Computed values

Mo(N(CH3)2)4 adsorbed on Mo(110) | r²SCAN+rVV10//rev-vdW-DF2 (remark: the same calculation in rev-vdW-DF2 missed its lab check on binding energies; some starts fell apart, so it may be short-lived) | harmonic Gibbs free energy of adsorption at 10 Pa and 200 °C: -2.66 eV | harmonic Gibbs free energy of adsorption at 10 Pa and 300 °C: -2.29 eV | harmonic Gibbs free energy of adsorption at 10 Pa and 400 °C: -1.93 eV
CH$_{3}$CH$_{2}$I_ads on ruthenium (0001) | optB88-vdW//rev-vdW-DF2 (remark: the same calculation in rev-vdW-DF2 missed its lab check on binding energies) | harmonic Gibbs free energy of adsorption at 10 Pa and 200 °C: -0.19 eV | harmonic Gibbs free energy of adsorption at 10 Pa and 300 °C: 0.06 eV | harmonic Gibbs free energy of adsorption at 10 Pa and 400 °C: 0.30 eV